compound, space group, method, result
YMg2Ag2Sn2, #166, DFT-r2SCAN, Vzz(Mg) 0.43 ×10²¹ V/m²; quadrupole asymmetry parameter for magnesium 0.00; unsigned quadrupole coupling constant (QCC) of Mg 2.07 MHz; highest pure quadrupole resonance frequency of magnesium 0.620 MHz; Vzz(Ag) -0.49 ×10²¹ V/m²; quadrupole asymmetry parameter for silver 0.00
ScAuAl, P-62c, DFT-r2SCAN, Vzz(Sc) 1.76 ×10²¹ V/m²; quadrupole asymmetry parameter for scandium 0.92; unsigned quadrupole coupling constant (QCC) of Sc 9.37 MHz; highest pure quadrupole resonance frequency of scandium 1.82 MHz; Vzz(Al) 1.11 ×10²¹ V/m²; quadrupole asymmetry parameter for aluminum 0.94
SrAuAl, #187, DFT-r2SCAN, Vzz(Sr) -2.77 ×10²¹ V/m²; quadrupole asymmetry parameter for strontium 0.00; unsigned quadrupole coupling constant (QCC) of Sr 20.4 MHz; highest pure quadrupole resonance frequency of strontium 3.40 MHz; Vzz(Al) 3.05 ×10²¹ V/m²; quadrupole asymmetry parameter for aluminum 0.00
GdTc2P2, #139, DFT-r2SCAN, Vzz(Gd) -16.4 ×10²¹ V/m²; quadrupole asymmetry parameter for gadolinium 0.00; unsigned quadrupole coupling constant (QCC) of Gd 505 MHz; highest pure quadrupole resonance frequency of gadolinium 253 MHz; Vzz(Tc) 7.87 ×10²¹ V/m²; quadrupole asymmetry parameter for technetium 0.00
TiTaNbRh, #99, DFT-r2SCAN, Vzz(Ti) 0.53 ×10²¹ V/m²; quadrupole asymmetry parameter for titanium 0.00; unsigned quadrupole coupling constant (QCC) of Ti 3.17 MHz; highest pure quadrupole resonance frequency of titanium 0.680 MHz; Vzz(Ta) 2.98 ×10²¹ V/m²; quadrupole asymmetry parameter for tantalum 0.00
BaSr4In2, #166, DFT-r2SCAN, Vzz(Ba) 0.82 ×10²¹ V/m²; quadrupole asymmetry parameter for barium 0.00; unsigned quadrupole coupling constant (QCC) of Ba 4.67 MHz; highest pure quadrupole resonance frequency of barium 2.33 MHz; Vzz(In) 0.20 ×10²¹ V/m²; quadrupole asymmetry parameter for indium 0.00
Fe4Rh3Pd, #123, DFT-r2SCAN, Vzz(Fe) -1.09 ×10²¹ V/m²; quadrupole asymmetry parameter for iron 0.94; Vzz(Pd) 0.36 ×10²¹ V/m²; quadrupole asymmetry parameter for palladium 0.03; unsigned quadrupole coupling constant (QCC) of Pd 5.75 MHz; highest pure quadrupole resonance frequency of palladium 1.73 MHz
LaYRhGa, #38, DFT-r2SCAN, Vzz(La) 17.5 ×10²¹ V/m²; quadrupole asymmetry parameter for lanthanum 0.28; unsigned quadrupole coupling constant (QCC) of La 87.3 MHz; highest pure quadrupole resonance frequency of lanthanum 18.6 MHz; Vzz(Y) -3.85 ×10²¹ V/m²; quadrupole asymmetry parameter for yttrium 0.56
AgNpBr6, #12, r2SCAN+rVV10, Vzz(Ag) -2.99 ×10²¹ V/m²; quadrupole asymmetry parameter for silver 0.34
Rb2NiP2, #63, r2SCAN+rVV10, Vzz(Ni) -3.98 ×10²¹ V/m²; quadrupole asymmetry parameter for nickel 0.28; unsigned quadrupole coupling constant (QCC) of Ni 15.6 MHz; highest pure quadrupole resonance frequency of nickel 7.89 MHz; Vzz(P) 6.21 ×10²¹ V/m²; quadrupole asymmetry parameter for phosphorus 0.18
Y8Pd2Pt, #12, DFT-r2SCAN, Vzz(Pd) -9.97 ×10²¹ V/m²; quadrupole asymmetry parameter for palladium 0.58; unsigned quadrupole coupling constant (QCC) of Pd 159 MHz; highest pure quadrupole resonance frequency of palladium 45.2 MHz
RhAu3Sn6, #14, DFT-r2SCAN, Vzz(Rh) 1.83 ×10²¹ V/m²; quadrupole asymmetry parameter for rhodium 0.55
Ag2GeS3, #44, DFT-r2SCAN, Vzz(Ag) -4.00 ×10²¹ V/m²; quadrupole asymmetry parameter for silver 0.12; Vzz(Ge) -10.7 ×10²¹ V/m²; quadrupole asymmetry parameter for germanium 0.36; unsigned quadrupole coupling constant (QCC) of Ge 50.6 MHz; highest pure quadrupole resonance frequency of germanium 8.34 MHz
K3LiAs2O7, #20, DFT-r2SCAN, Vzz(Li) 0.066 ×10²¹ V/m²; quadrupole asymmetry parameter for lithium 0.26; unsigned quadrupole coupling constant (QCC) of Li 0.064 MHz; highest pure quadrupole resonance frequency of lithium 0.032 MHz; Vzz(As) 14.7 ×10²¹ V/m²; quadrupole asymmetry parameter for arsenic 0.14
YMgRhSi2, #12, DFT-r2SCAN, Vzz(Rh) 4.75 ×10²¹ V/m²; quadrupole asymmetry parameter for rhodium 0.97
Cu2CdGeTe2S2, Fmm2, DFT-r2SCAN, Vzz(Cu) 1.85 ×10²¹ V/m²; quadrupole asymmetry parameter for copper 0.42; unsigned quadrupole coupling constant (QCC) of Cu 9.84 MHz; highest pure quadrupole resonance frequency of copper 5.06 MHz; Vzz(Cd) 4.18 ×10²¹ V/m²; quadrupole asymmetry parameter for cadmium 0.22
TeSe2, #5, r2SCAN+rVV10, Vzz(Te) -83.3 ×10²¹ V/m²; quadrupole asymmetry parameter for tellurium 0.24; Vzz(Se) -44.9 ×10²¹ V/m²; quadrupole asymmetry parameter for selenium 0.50
La4Pd3Ge, Pmm2, DFT-r2SCAN, Vzz(Ge) -5.13 ×10²¹ V/m²; quadrupole asymmetry parameter for germanium 0.24; unsigned quadrupole coupling constant (QCC) of Ge 24.3 MHz; highest pure quadrupole resonance frequency of germanium 4.03 MHz
MgPt9Sn2, #123, DFT-r2SCAN, Vzz(Mg) -0.07 ×10²¹ V/m²; quadrupole asymmetry parameter for magnesium 0.00; unsigned quadrupole coupling constant (QCC) of Mg 0.315 MHz; highest pure quadrupole resonance frequency of magnesium 0.094 MHz; Vzz(Sn) 1.12 ×10²¹ V/m²; quadrupole asymmetry parameter for tin 0.00
TbMn6Sn6, #191, DFT-r2SCAN, Vzz(Mn) -2.48 ×10²¹ V/m²; quadrupole asymmetry parameter for manganese 0.06; unsigned quadrupole coupling constant (QCC) of Mn 19.8 MHz; highest pure quadrupole resonance frequency of manganese 5.94 MHz
RuPtGa2, P4/mmm, DFT-r2SCAN, Vzz(Ru) 3.14 ×10²¹ V/m²; quadrupole asymmetry parameter for ruthenium 0.00; unsigned quadrupole coupling constant (QCC) of Ru 35.0 MHz; highest pure quadrupole resonance frequency of ruthenium 10.5 MHz; Vzz(Ga) 3.23 ×10²¹ V/m²; quadrupole asymmetry parameter for gallium 0.24
Ba2PtSbN, #123, r2SCAN+rVV10, Vzz(Ba) 12.2 ×10²¹ V/m²; quadrupole asymmetry parameter for barium 0.08; unsigned quadrupole coupling constant (QCC) of Ba 69.8 MHz; highest pure quadrupole resonance frequency of barium 34.9 MHz; Vzz(Sb) 36.0 ×10²¹ V/m²; quadrupole asymmetry parameter for antimony 0.00
NaInGeSe4, #82, r2SCAN+rVV10, Vzz(Se) -30.0 ×10²¹ V/m²; quadrupole asymmetry parameter for selenium 0.86
Fr2Au2P2Se6, #12, r2SCAN+rVV10, Vzz(Fr) 11.3 ×10²¹ V/m²; quadrupole asymmetry parameter for francium 0.29; Vzz(P) -1.63 ×10²¹ V/m²; quadrupole asymmetry parameter for phosphorus 0.31
Cs5GeAs3, #62, r2SCAN+rVV10, Vzz(Ge) 13.0 ×10²¹ V/m²; quadrupole asymmetry parameter for germanium 0.07; unsigned quadrupole coupling constant (QCC) of Ge 61.7 MHz; highest pure quadrupole resonance frequency of germanium 10.3 MHz
Sr2MgGa4Sn3, #115, DFT-r2SCAN, Vzz(Sr) -0.55 ×10²¹ V/m²; quadrupole asymmetry parameter for strontium 0.71; unsigned quadrupole coupling constant (QCC) of Sr 4.06 MHz; highest pure quadrupole resonance frequency of strontium 0.648 MHz; Vzz(Mg) -0.80 ×10²¹ V/m²; quadrupole asymmetry parameter for magnesium 0.00
K2CaCoF6, #10, r2SCAN+U, Vzz(Ca) -1.85 ×10²¹ V/m²; quadrupole asymmetry parameter for calcium 0.04; unsigned quadrupole coupling constant (QCC) of Ca 1.83 MHz; highest pure quadrupole resonance frequency of calcium 0.391 MHz; Vzz(Co) 9.41 ×10²¹ V/m²; quadrupole asymmetry parameter for cobalt 0.20
C20H20CoN2O8, #2, r2SCAN+rVV10, Vzz(N) -7.36 ×10²¹ V/m²; quadrupole asymmetry parameter for nitrogen 0.26; unsigned quadrupole coupling constant (QCC) of N 3.64 MHz; highest pure quadrupole resonance frequency of nitrogen 2.96 MHz; Vzz(Co) -13.1 ×10²¹ V/m²; quadrupole asymmetry parameter for cobalt 0.71
Na2LiPt2O6, #12, DFT-r2SCAN, Vzz(Na) -0.72 ×10²¹ V/m²; quadrupole asymmetry parameter for sodium 0.52; unsigned quadrupole coupling constant (QCC) of Na 1.82 MHz; highest pure quadrupole resonance frequency of sodium 0.949 MHz; Vzz(Li) 0.04 ×10²¹ V/m²; quadrupole asymmetry parameter for lithium 0.39
ErCu2Ge2, I4/mmm, DFT-r2SCAN, Vzz(Cu) -0.85 ×10²¹ V/m²; quadrupole asymmetry parameter for copper 0.00; unsigned quadrupole coupling constant (QCC) of Cu 4.52 MHz; highest pure quadrupole resonance frequency of copper 2.26 MHz; Vzz(Ge) 5.29 ×10²¹ V/m²; quadrupole asymmetry parameter for germanium 0.00
C8H8Br2N2OSTe, #2, r2SCAN+rVV10, Vzz(O) 16.5 ×10²¹ V/m²; quadrupole asymmetry parameter for oxygen 0.24; unsigned quadrupole coupling constant (QCC) of O 10.2 MHz; highest pure quadrupole resonance frequency of oxygen 3.03 MHz; Vzz(Te) 69.4 ×10²¹ V/m²; quadrupole asymmetry parameter for tellurium 0.72
Ca2NiIrN2, #136, DFT-r2SCAN, Vzz(Ca) -1.45 ×10²¹ V/m²; quadrupole asymmetry parameter for calcium 0.00; unsigned quadrupole coupling constant (QCC) of Ca 1.43 MHz; highest pure quadrupole resonance frequency of calcium 0.306 MHz; Vzz(N) -3.92 ×10²¹ V/m²; quadrupole asymmetry parameter for nitrogen 0.09